DFT results

| Crystal | Symmetry | Case | Theory | Result |
|---|---|---|---|---|
| ZrVGe | I4/mmm | (001)-oriented surface, 14.4 Å thick film | PBEsol+SOC | D(E) averaged from about 0.2 eV below to about 0.2 eV above E_F 0.666 states/eV per atom |
| Fe₂PtNi | I4/mmm | (100)-oriented surface, 3.6 Å thick film | r²SCAN | vacuum work function 4.68 eV |
| TaPt2 | I4/mmm | (110) surface, 11.9 Å film | AM05 | vacuum work function 4.64 eV |
| La2YIn3Te6 | C2/m | (010) surface, 13.3 Å film | r²SCAN | electron affinity χ 2.99 eV |